Computed values

LDA predicts that TiTa2Mo5 in I4/mmm (+1.6% axial strain in the [110] direction) has a density of states N(E) averaged over approximately E_F ± 0.2 eV of 0.774 states/eV per atom.